Calculated properties

Calculations on the point defect S_Si in diamond cubic silicon (neutral) with hybrid DFT (HSE06) (remark: rough, as its electronic state depends on the k-points; the force constants are rough) yield an on-site IFC of S (softest axis) of 4.4 eV/Å², an intermediate principal on-site spring constant k_mid of sulfur of 4.4 eV/Å² and a maximum principal value of the onsite force-constant tensor Φii of the sulfur atom of 6.9 eV/Å².